DFT results

With PBEsol ΔSCF on r2SCAN+rVV10 geometries, we obtain for a surface O atom (bonded to 2 Al, and to Al of the adsorbate; 2.2 Å below the adsorbate-free surface's top heavy atom) beside the adsorbed product of the step O-H* + AlMe3 → O-AlMe2* + CH4 on a-Al2O3 (7.2 OH/nm²) (coverage 0.90 per nm²) (remark: its lab check passed, but had no case like this; one small patch, and a learned potential made the glass; the surface is metastable, as it has a lower form; the product may have lower forms) an E_B(O 1s) (adsorbate-free surface E_vac = 0, calibrated to one experimental line) of 536.65 eV and an O 1s chemical shift referenced to the substrate's own O 1s line of 0.61 eV.

Calculations on an O atom (in a molecule with no bond to the surface; bonded to C; accepting an H bond from O) of intact adsorbed benzaldehyde on α-cristobalite SiO2(101) with 2.4 OSiMe3 and 2.4 OH per nm² (coverage 0.61 per nm²) with HSE06 ΔSCF on r2SCAN+rVV10 geometries (remark: its lab check passed, but had no case like this; one of several forms of this termination; at best metastable, as a reacted form is lower) yield an E_B(O 1s) (adsorbate-free surface E_vac = 0, calibrated to one experimental line) of 537.06 eV and an O 1s chemical shift referenced to the substrate's own O 1s line of -0.16 eV.

With r2SCAN ΔSCF, we obtain for an O atom (bonded to 3 Al at 1.75 to 1.80 Å; 2.6 Å from the defect's centre; 4.3 Å into the amorphous Al2O3 from the electrode's outer plane) at interstitial F (2.0 Å into the amorphous Al2O3 from the electrode's outer plane) in a stack of TaN(001)/a-Al2O3/TaN(001) stack with 4.8 extra O atoms per nm² (remark: atoms' shifts narrowly missed their lab check; one small model of the interface; the stack has a lower, rebuilt form; the oxide's binding energies are probably too high) an O 1s BE (vs. E_F, calibrated to one measured line) of 532.70 eV.

Calculations on an O atom (bonded to Mo; accepting an H bond from S; one of 2 alike) of intact adsorbed MoO2Cl2 on zinc-blende ZnS(110) surface with one H2S for every top-layer Zn, a third of them dissociated into SH and H (coverage 0.82 per nm²) with HSE06 ΔSCF on r2SCAN+rVV10 geometries (remark: its lab check passed, but had no case like this; the surface is metastable, as it has a lower form; less sure, as electrons probably drifted into a level that the hole pulls down) yield an E_B(O 1s) (adsorbate-free surface E_vac = 0, calibrated to one experimental line) of 535.89 eV.

With PBEsol ΔSCF on r2SCAN+rVV10 geometries, we obtain for an O atom (in CO; bonded to C) of the adsorbed product of the step Ni(CO)4 → Ni(CO)3* + CO* on Al(111) (clean surface) (coverage 0.91 per nm²) (remark: its lab check passed, but had no case like this; the product may have lower forms) an O 1s binding energy (referenced to the Fermi level, calibrated to one measured line) of 532.53 eV.

With r2SCAN ΔSCF on r2SCAN+rVV10 geometries, we obtain for a surface O atom (bonded to 2 H and 2 La; donating 2 H bonds to O; 0.3 Å above the adsorbate-free surface's top heavy atom) beside intact adsorbed hexafluoroacetylacetone (enol) on hydroxylated hexagonal La2O3(0001), with 10.0 OH per nm² (coverage 0.83 per nm²) (remark: its lab check passed, but had no case like this; one of several forms of this termination; the surface is metastable, as it has a lower form; a bond of the surface opens; a little less sure, as it converged slowly) an E_B(O 1s) (adsorbate-free surface E_vac = 0, calibrated to one experimental line) of 536.57 eV.

With r2SCAN ΔSCF on r2SCAN+rVV10 geometries, we obtain for an O atom (in C5O5W; bonded to C, and to 3 Ta of the surface; one of 3 alike) of reacted W(CO)6 (split into C5O5W (on Ta) and CO (on Ta)) on bare Ta(110) (coverage 0.81 per nm²) (remark: its lab check passed, but had no case like this; other products may be lower) an O 1s binding energy (referenced to the Fermi level, calibrated to one measured line) of 532.04 eV.

With PBEsol ΔSCF on r2SCAN+rVV10 geometries, we obtain for an O atom (bonded to C and Ti, and to Cu of the surface; one of 3 alike) of intact adsorbed Ti(OiPr)4 on Cu(111) (clean surface) (coverage 0.67 per nm²) (remark: its lab check passed, but had no case like this) an O 1s binding energy (referenced to the Fermi level, calibrated to one measured line) of 531.69 eV.

Calculations on a surface O atom (bonded to 3 In, and to Ti of the adsorbate; 0.5 Å below the adsorbate-free surface's top heavy atom; O-In 2.13 to 2.22 Å, O-adsorbate Ti 2.46 Å) beside reacted TiCl4 (split into Cl3Ti (on In and O) and Cl (on In)) on bixbyite In2O3 exposing an adsorbate-free (111) plane (coverage 0.56 per nm²) with r2SCAN ΔSCF on r2SCAN+rVV10 geometries (remark: its lab check passed, but had no case like this; other products may be lower) yield an E_B(O 1s) (adsorbate-free surface E_vac = 0, calibrated to one experimental line) of 534.97 eV, an O 1s chemical shift referenced to the substrate's own O 1s line of 0.03 eV, an initial-state part of BE(O 1s) − BE(substrate O 1s) of 0.09 eV and an O 1s final-state shift vs. the substrate line of -0.06 eV.

Calculations on an O atom (in C5H7O2; bonded to C, and to Sn of the surface; one of 2 alike) of reacted acetylacetone (enol) (split into C5H7O2 (on Sn) and H (on O)) on bare rutile SnO2(110) (coverage 0.78 per nm²) with HSE06 ΔSCF on r2SCAN+rVV10 geometries (remark: its lab check passed, but had no case like this; other products may be lower) yield an E_B(O 1s) (adsorbate-free surface E_vac = 0, calibrated to one experimental line) of 537.76 eV and an O 1s chemical shift referenced to the substrate's own O 1s line of 0.76 eV.

With PBEsol ΔSCF on r2SCAN+rVV10 geometries, we obtain for a surface O atom (bonded to 3 Ru, and to Ga of the adsorbate; 0.1 Å above the adsorbate-free surface's top heavy atom) beside intact adsorbed GaCl3 on (2×2)-O/Ru(0001) (0.25 ML, hcp hollow) (coverage 0.99 per nm²) (remark: its lab check passed, but had no case like this; at best metastable, as a reacted form is lower) an O 1s binding energy (referenced to the Fermi level, calibrated to one measured line) of 531.06 eV.

Calculations on an O atom (in CO; bonded to C) of reacted Co(CO)3(NO) (split into C2CoNO3 (on Ir) and CO (on Ir)) on Ir(111) (clean surface) (coverage 0.98 per nm²) with RPBE ΔSCF on r2SCAN+rVV10 geometries (remark: its lab check passed, but had no case like this; other products may be lower) yield an O 1s binding energy (referenced to the Fermi level, calibrated to one measured line) of 532.05 eV.